| crystal | symmetry | method | theoretical density [g/cm3] | formation energy ΔEcp relative to the most competing phases [meV/atom] |
|---|---|---|---|---|
| AcAg16Al7Ga8Se32 | P-4, no. 81 | HSEsol | 5.51 | 31 |